First-principles data

N on C's site next to Si on C's site in C (Fd-3m) (charge 0, spin 1/2, about Cs symmetry) was studied in hybrid DFT (HSE06), where its net spin on all the C atoms equals 0.81 electrons, its net spin on all the N atoms equals 0.18 electrons and its net spin on all the Si atoms equals 0.00 electrons.
Within PBEsol on HSE06 geometries, C on O's site next to a vacancy of O in HfO2 (Pca21) (charge +1, spin 1/2, on the O site with 4 Hf at a mean 2.18 Å and the O site with 4 Hf at a mean 2.18 Å, about C1 symmetry) (remark: this charge is never the stable one; the electron may be partly the host's own) is found to have a net spin on all the C atoms of 0.63 electrons, a net spin on all the Hf atoms of 0.12 electrons and a net spin on all the O atoms of 0.25 electrons.
Within DD-PBE0 on HSE06 geometries, Hg on Si's site in 4H-SiC (P63mc) (4H polytype, charge -1, spin 1/2, on the hexagonal site of Si, about C1 symmetry) is found to have a net spin on all the C atoms of 0.83 electrons, a net spin on all the Hg atoms of 0.11 electrons and a net spin on all the Si atoms of 0.06 electrons.